Calculated properties

HSE06 gives ZrTa2Rh9 (P-3m1) a formation energy of -0.84 eV per atom.
HSE06 gives ordered W₀.₅Mo₀.₅C (Pmm2, #25) a formation energy of -0.20 eV per atom.